Computed values

We ran MS-PBEl on AcCsTe2 (11-20) in R-3m (9.7 Å thick) and found that its E_vac − E_CBM is 2.04 eV.
When Hg4Mg4SeSTe6 in Cm is calculated with r2SCAN, the mixing energy relative to Mg2Hg2STe3 and Mg2Hg2SeTe3 in the P3m1 structure is -0.165 meV atom⁻¹.
We ran HSE06 on Rb2AgNbS4 in Fddd (remark: doubtful: it includes the strain energy of another functional's geometry) and found that its formation energy from the elements is -1.14 eV atom⁻¹.
When the (101) surface of Mg4GaSn in P4/mmm (15.2 Å film) is calculated with r2SCAN, the nearest-neighbor distance averaged over all atoms is 2.791 Å, the slab thickness between the outermost nuclei is 12.90 Å and the min. internuclear distance is 2.701 Å.
We ran r2SCAN+D3(BJ) on a neutral Ge-on-Mg antisite (site 2 of 3) in Sr2Mg4InGe3 in P-4m2 (30-atom cell, from the pure elements) and found that its energy of formation is 1.26 eV.
We ran MACE-MPA-0 (machine-learned potential) on Zn2AgBa in R-3m and found that its bulk modulus B is 34 GPa.
When AlAg2BS4 in C2 is calculated with PBEsol, the a is 7.741 Å, the b-axis length is 9.672 Å, the c is 5.474 Å, the density ρ is 4.375 g/cm3, the nearest-neighbor distance averaged over all atoms is 2.117 Å and the average distance d_avg from Ag to the 4 nearest atoms is 2.506 Å.
When neutral antisite La on the Fe sublattice (La_Fe) in CoFeLaB2 in I-4m2 (25-atom host supercell, chemical potentials taken from the elemental phases) is calculated with r2SCAN+rVV10, the energy of formation is 5.17 eV.